Computed values

The (012) surface of YPdCu (Pmma) was studied in DFT (r2SCAN), where its vacuum work function equals 3.33 eV.